First-principles data

With HISS, we obtain for oxygen interstitial near the heterointerface of an amorphous HfO2 film on amorphous InGa3Zn2O8 (located 0.1 Å inside the amorphous HfO2 layer from interface 2, coordinated by 1 In + 2 O at charge +2 and by 2 Ga + 1 In + 1 Zn at charge -2) (remark: one site in one model; a metastable level in HSE06; the glass itself may hold the carrier; the defect moves or rebonds away from this site; the same calculation in HSE06 missed its lab check) a (0/-1) charge transition level above the a-InGa3Zn2O8 VBM of 3.54 eV.
With TASK, we obtain for N on O's site with added H near the interface of amorphous Al2O3 on amorphous InGa3Zn2O8 (0.2 Å into the amorphous InGa3Zn2O8 from interface 1) (remark: one site in one model; a metastable level in HSE06; the glass itself may hold the carrier; the passivant doesn't stay bonded at the defect; includes a wider rearrangement of the stack; an unsure charge correction; the same calculation in HSE06 missed its lab check) a (+5/+4) charge transition level above the a-InGa3Zn2O8 VBM of 0.45 eV.